When the bimolecular gas-phase insertion step SiF₂ + ScBr₃ → Sc(SiBrF₂)Br₂ is calculated with ωB97X-D3(BJ) (remark: a species has a lower isomer; the bond is only partly broken in the product), the Hirshfeld charge on the Sc in the product is 0.41 e and the Hirshfeld charge on the Si in the product is 0.37 e.